## γ''-NbNi3, r2SCAN-relaxed structure
LAK + Boltzmann transport with a constant mean free path results
remark: not checked against measurements
transverse orbital magnetoresistance Δρ/ρ (averaged over three axes, with field times mean free path at 100 T nm): 0.18 %
transverse orbital magnetoresistance Δρ/ρ (averaged over three axes, with field times mean free path at 1000 T nm): 13 %
longitudinal orbital magnetoresistance Δρ/ρ (averaged over three axes, with field times mean free path at 100 T nm): 0.16 %
longitudinal orbital magnetoresistance Δρ/ρ (averaged over three axes, with field times mean free path at 1000 T nm): 11 %

## rutile TiO2/HfO2 (100) superlattice, 5 and 1 cation planes in turn, stress-free, space group P2, the ideal rutile cell's axes, single domain at 0 K and fixed strain
r2SCAN+rVV10 with PBEsol's Born charges and ε∞ results
remark: this method missed its lab check; the rutile cell can't hold a distortion that may lower it; functionals disagree on whether it's polar; the cell is polar, so this may be a frozen ferroelectric's response; undoped rutile TiO2 comes out much too soft
permittivity between fields of ±1 MV/cm (normal to the layers): 105
polarization induced by 1 MV/cm (normal to the layers): 9.19 μC/cm²
energy density stored at 1 MV/cm (normal to the layers): 4.60 J/cm³

## GaInO4Zn (space group P2/m), N(O), cation-ordered model, O sublattice site surrounded by 2 Ga + 2 Zn at 1.99 Å on average, spin moment 1 μB at charge +2 and 2 μB at charge +1, higher-energy local minimum at charge +1
DD-r2SCAN results
remark: one charge is never the lowest (negative U); such values missed their lab check
vertical photoionization energy (electron release from charge +1): 1.53 eV
vertical emission energy if radiative (hole capture at charge +1): 2.55 eV

## gaseous GeCl2(PMe3), name: dichloro(trimethylphosphine)germanium
ωB97X-D3(BJ) results
Hirshfeld charge on the Ge atom: 0.14 e
Hirshfeld charge on each Cl atom: -0.26 e
Hirshfeld charge on the trimethylphosphine ligand: 0.38 e

## regular Al-O bonding site near the all-amorphous interface of Al2O3 on InGaZn4O7, 1.3 Å into the amorphous Al2O3 from interface 2, total charge 0, reaction: Al-O + H2 → Al-H + H-O
r²SCAN results
remark: one path at one site in one model; more than one step, with one saddle converged; not checked against measurements
forward barrier: 2.49 eV
reverse barrier: 0.46 eV

## β-Si3N4 (space group P63/m), Al on Si's site next to a vacancy of N, charge -1, spin 1/2, on the N site with 3 Si at a mean 1.73 Å, about Cs symmetry, nucleus: Al with 3 N at 1.87 to 1.89 Å, part of the defect, 2.72 Å from the atom with the most spin
DD-PBE0 on HSE06 geometries results
quadrupole coupling eQVzz/h of ²⁷Al: 3.12 MHz
net spin on the atom (in its Voronoi cell): 0.089 electrons

## gas-phase dissociation SnMe3(NEt2) → SnMe2(NEt2) + CH3
r2SCAN-D4//ωB97X-D3(BJ) results
remark: not checked against measurements
bond dissociation energy at 0 K: 2.48 eV

## H-covered Ge(110), reaction SiH2Cl2(g) + H* → SiHCl2* + H2(g) (exchange with a surface group; the two bonds swap partners) at a surface Ge atom, 1.36 nm² cell
transition-state theory on rev-vdW-DF2//r2SCAN+rVV10 results
remark: not checked against measurements
log10 of the rate of crossing the barrier in s⁻¹ (from the gas at 1 Torr, per free site, 300 °C): -14.6
log10 of the rate of crossing the barrier in s⁻¹ (from the gas at 1 Torr, per free site, 400 °C): -12.2
log10 of the rate of crossing the barrier in s⁻¹ (from the gas at 1 Torr, per free site, 500 °C): -10.3
log10 of the rate constant of crossing the barrier in s⁻¹ (from the adsorbed state, 300 °C): -5.5
log10 of the rate constant of crossing the barrier in s⁻¹ (from the adsorbed state, 400 °C): -2.8
log10 of the rate constant of crossing the barrier in s⁻¹ (from the adsorbed state, 500 °C): -0.9

## 4H-SiC (space group P63mc), Ga on Si's site, 4H polytype, charge 0, spin 1/2, on the hexagonal site of Si, about C1 symmetry, nucleus: Si with 4 C at 1.87 to 1.91 Å, 1.87 Å from the atom with the most spin
PBEsol on HSE06 geometries results
net spin on the atom (in its Voronoi cell): 0.008 electrons

## isolated neutral In–Sb atom pair, lowest electronic state obtained, classical binary collision, repulsive part of the potential only, antimony on indium at rest, incident energy in the lab frame
scalar-relativistic r2SCAN results
remark: not checked against measurements
nuclear stopping cross section (at 206 eV): 560 eV Å²
nuclear stopping cross section (at 618 eV): 1110 eV Å²
nuclear stopping cross section (at 2060 eV): 2110 eV Å²
nuclear stopping cross section (at 6181 eV): 3420 eV Å²

## clean RuAl(110) slab, surface Al atom (bonded to 6 Ru and 4 Al, and to Cl of the adsorbate; 0.1 Å below the adsorbate-free surface's top heavy atom) beside intact adsorbed WCl6, at a coverage of 1.00/nm²
r2SCAN on r2SCAN+rVV10 geometries results
remark: at best metastable, as a reacted form is lower
Bader charge of Al (ground state): 1.90 e
Bader charge of Al (with the core hole, counting its charge): 0.55 e

## In-Ga-Zn oxide (amorphous, 3:1:1 metal atomic ratio), Ga atom (bonded to 5 O; to 4 O without the defect; 2.75 Å from the defect) at interstitial H (charge -1; as H on metal; nearest metals In at 1.8 Å, Zn at 1.9 Å, Ga at 2.7 Å, In at 2.9 Å and In at 3.3 Å)
LAK on r2SCAN geometries results
remark: such values missed their lab check; a learned potential made the glass; usually not the lowest form at this charge
quadrupole coupling C_Q of ⁷¹Ga: 24.6 MHz

## thermal ABC-type ALD of Al3Ti (A = TiBr4, B = AlI3, C = H2) on Al-terminated Al3Ti(110), doses: 10 Pa for 2 s then 100 Pa for 10 s then 100 Pa for 10 s, with 5 s purges
a mean-field microkinetic model on RPBE//rev-vdW-DF2 (worse than guessing on published processes) results
remark: this model missed its lab check; etching; that may be false, as this functional puts deposition too far uphill; the amount may depend on the film's assumed reach
net Al growth per cycle (200 °C): -5.2 atoms/nm²
net Ti growth per cycle (200 °C): -1.7 atoms/nm²
net Al growth per cycle (300 °C): -11 atoms/nm²
net Ti growth per cycle (300 °C): -3.8 atoms/nm²
net Al growth per cycle (400 °C): -11 atoms/nm²
net Ti growth per cycle (400 °C): -3.8 atoms/nm²

## gas-phase dissociative ionization e⁻ + Ir(acac)3 → Ir(acac)2 + acac⁺ (rearranged) + 2 e⁻, acac: acetylacetonato
B2GP-PLYP-D3(BJ)//ωB97X-D3(BJ) results
remark: not checked against measurements
thermochemical threshold energy at 0 K: 11.79 eV

## Si0.5Ge0.5(100)-(2×1), with one H on each dimer atom, reaction Ge-H* + GeH4 → Ge-GeH3* + H2, 1.22 nm² cell, gas at 10 Pa
transition-state theory on ωB97M-V//r2SCAN+rVV10 results
remark: r2SCAN+rVV10 missed its lab check on sticking probabilities; one random arrangement of the alloy
log10 of the net rate per site in s⁻¹, ignoring competing reactions (150 °C): -23.6
log10 of the net rate per site in s⁻¹, ignoring competing reactions (250 °C): -18.6
log10 of the net rate per site in s⁻¹, ignoring competing reactions (350 °C): -15.2
log10 of the net rate per site in s⁻¹, ignoring competing reactions (450 °C): -12.7

## monoclinic HfO2(001) on amorphous SiO2, O atom (bonded to 4 Hf at 2.15 to 2.32 Å; 5.4 Å into the monoclinic HfO2 from the interface) in a stack
PBEsol ΔSCF on HSE06 geometries results
remark: atoms' shifts narrowly missed their lab check; one small model of the interface
core-level O 1s binding-energy shift (relative to the mean line inside the monoclinic HfO2): 0.27 eV
initial-state part of the O 1s shift (relative to the mean line inside the monoclinic HfO2): 0.30 eV
final-state (screening) part of the O 1s shift (relative to the mean line inside the monoclinic HfO2): -0.03 eV

## bare W(110), C atom (in C4H10Ga; bonded to 2 H, C and Ga, and to W of the surface) of reacted GaEt3 (split into C4H10Ga (on W) and C2H5 (on W)), coverage 0.88 per nm²
r2SCAN ΔSCF on r2SCAN+rVV10 geometries results
remark: not checked against measurements; other products may be lower
core-level C 1s binding-energy shift (relative to C bonded to 2 H, C and Ga in gaseous GaEt3, after adding the adsorbate-free surface's work function): -0.96 eV
initial-state part of the C 1s shift (relative to C bonded to 2 H, C and Ga in gaseous GaEt3, after adding the adsorbate-free surface's work function): 1.77 eV
final-state (screening) part of the C 1s shift (relative to C bonded to 2 H, C and Ga in gaseous GaEt3, after adding the adsorbate-free surface's work function): -2.73 eV

## the gas-phase dissociative electron attachment e⁻ + HfCp(NMe2) → HfCp + NMe2⁻
B2GP-PLYP-D3(BJ)//ωB97X-D3(BJ) results
remark: not checked against measurements; spin-contaminated
thermochemical threshold energy at 0 K: 3.51 eV

## germanium (space group Fd-3m) with a substitutional thallium concentration of 1.4×10²¹ atoms/cm³ (3.12 at.%), neutral dopants in a periodic supercell, undoped r2SCAN lattice parameters, without SOC, CBM taken at L
TASK on r2SCAN geometries results
remark: the same calculation in HSE06 missed its lab check; the band edge that is followed isn't the host's outermost in this method
computed change in the band gap on doping (between the host-like band edges): -0.191 eV

## gaseous RuCl(CO)4, name: tetracarbonylchlororuthenium
ωB97M-V//ωB97X-D3(BJ) results
Ru 4d share of the orbital emptied by vertical ionization: 44 %
C 2p share of the orbital emptied by vertical ionization: 18 %
C 2s share of the orbital emptied by vertical ionization: 13 %
Cl 3p share of the orbital emptied by vertical ionization: 9 %
O 2p share of the orbital emptied by vertical ionization: 8 %
share of the orbital emptied by vertical ionization that lies outside the free atoms' occupied shells: 5 %

## the reaction Ta(NH2)F2* → Ta(HF)(NH)F* on N-terminated ε-TaN(10-11)
optB88-vdW//rev-vdW-DF2 results
remark: this method puts whole depositions too far uphill
reaction energy (each species adsorbed separately): 1.66 eV

## a free-standing (011) film of 8 cation layers cut from monoclinic (P21/c) Hf0.5Zr0.5O2, Hf and Zr in alternate planes, at -3% biaxial strain, bare
r2SCAN+rVV10 results
remark: not checked against measurements
spacing between cation layers 1 and 2 (counted from the face with the higher vacuum level): 1.496 Å
spacing between cation layers 2 and 3 (counted from the face with the higher vacuum level): 2.150 Å
spacing between cation layers 3 and 4 (counted from the face with the higher vacuum level): 1.634 Å
spacing between cation layers 4 and 5 (counted from the face with the higher vacuum level): 2.143 Å
spacing between cation layers 5 and 6 (counted from the face with the higher vacuum level): 1.630 Å
spacing between cation layers 6 and 7 (counted from the face with the higher vacuum level): 2.145 Å

## isolated GaN(11-20) slab of 3 cation planes built from the P6_3mc wurtzite phase, pristine surface
LDA on r2SCAN+rVV10 geometries results
remark: not checked against measurements
surface energy (mean of both faces): 2.15 J/m2
energy relative to the bulk wurtzite (P63mc) phase: 1277.2 meV per cation
magnitude of the difference between its faces' vacuum levels: 0.00 eV

## reaction 103/5 Mo(s) + Mo(PF3)6(g) → 6 Mo3P(s) + 18/5 MoF5(s)
r2SCAN+rVV10//rev-vdW-DF2 results
remark: this method missed its lab check, putting depositions too far uphill
electronic reaction energy: -4.66 eV
reaction free energy with each gas at 1 bar (200 °C): -3.98 eV
reaction free energy with each gas at 1 bar (300 °C): -3.81 eV
reaction free energy with each gas at 1 bar (400 °C): -3.66 eV

## hydroxylated α-Al2O3(0001), with 15.3 bridging OH per nm², band of the rock of CH3 bonded to Si (mixed with the antisymmetric Si-C stretch of CH3 bonded to Si; the lower in wavenumber of 2 such; one mode per cell) at the reacting site after the step O-H* + SiMe2(NMe2)2 → O-SiMe2(NMe2)* + HNMe2, 1.4 nm² cell
rev-vdW-DF2 results
remark: such values missed their lab check in r2SCAN+rVV10; the product may have lower forms
harmonic wavenumber: 651 cm-1

## BN (space group F-43m), P(N), neutral charge state
r²SCAN results
distance from P to B (the 4 nearest B): 1.77 Å
stretching force constant between P and B (the 4 nearest B): 24.7 eV/Å²

## gaseous RuCl3⁺, triplet, cation of: ruthenium trichloride
ωB97X-D3(BJ) results
zero-point energy: 0.112 eV

## electron-impact fragmentation of TiH3(SH) gas into a rearranged TiH2(SH)⁺ cation and the atomic anion H⁻
B2GP-PLYP-D3(BJ)//ωB97X-D3(BJ) results
remark: not checked against measurements
thermochemical threshold energy at 0 K: 8.89 eV

## gas-phase reaction TaCl4(NHtBu) → TaCl4 + NHtBu
a collision-limit estimate on PBE0-D3(BJ) results
remark: not checked against measurements
log10 of an upper bound on the high-pressure rate constant in s⁻¹ (200 °C): -15.4
log10 of an upper bound on the high-pressure rate constant in s⁻¹ (300 °C): -9.3
log10 of an upper bound on the high-pressure rate constant in s⁻¹ (400 °C): -5.0

## In-Ga-Zn oxide (amorphous, 3:1:2 metal atomic ratio), In atom (bonded to 6 O at 2.12 to 2.42 Å), melt-quench model no. 6, without defects
LAK on r2SCAN geometries results
remark: such values missed their lab check, which had only other elements; a learned potential made the glass
quadrupole coupling C_Q of ¹¹⁵In: -108 MHz

## gas-phase dissociation PMe2(OSiMe3) → PMe(OSiMe3) + CH3
PBE0-D3(BJ)//ωB97X-D3(BJ) results
remark: not checked against measurements
bond dissociation energy at 0 K: 2.98 eV

## elementary step CH3CH2CHC* + * → CH3CHCHC* + H* on NbSi2(10-12) with Si termination
rev-vdW-DF2 results
remark: not checked against measurements
reaction energy (each species adsorbed separately): -0.20 eV